Calculated properties

A two-dimensional crystal of InTe was studied in r²SCAN, where its ionization potential equals 5.28 eV. Rb2Ca2AsSb (space group P4mm) (under +1.5% of biaxial strain in the (001) plane) was studied in PBEsol, where its unit cell dimension a equals 5.292 Å and its unit-cell edge length c equals 8.050 Å.